First-principles data

## NaLaOsH6 (sodium lanthanum osmium hydride) (F-43m, no. 216), Mg_Na, 1-in-8 replacement
HSE06 results
substitution energy: 1.6 eV

## V12NiSi3 (vanadium nickel silicide) (Pmmm, no. 47)
PBEsol+DMFT results
maximum long-time d-shell magnetic moment in the paramagnetic phase: 0.350 μ_B
largest instantaneous d-electron local moment: 1.896 μ_B

## Y-In-Sn compound Y2InSn2 (P4/mbm, no. 127), (100) surface plane, slab thickness = 11.6 Å
HISS results
work function φ: 3.4 eV

## Pt2Pd2SiGe (P4mm)
r²SCAN results
average volume per atom: 16 A^3/atom

## Co-Pt-Ni compound Co5Pt6Ni (Immm, no. 71)
MACE-MPA-0 (machine-learned potential) results
lowest zone-center optical phonon frequency (negative if imaginary): 83.82 1/cm

## Nb-Ru-Al compound NbRu3Al2 (P4/mmm, no. 123), neutral V_Al, calculated in a cell of 24 atoms
HSE06 results
density of states within about 0.4 eV of the Fermi energy: 0.391 states/eV per atom

## Pd-Cd-In compound Pd2CdIn5 (Amm2, no. 38)
AM05 results
remark: doubtful: it includes the strain energy of another functional's geometry
E_f: -0.3 eV/atom

## (001) RhGeTe surface (Pbca, no. 61), slab thickness = 11.5 Å
HISS results
calculated bandgap: 0.9 eV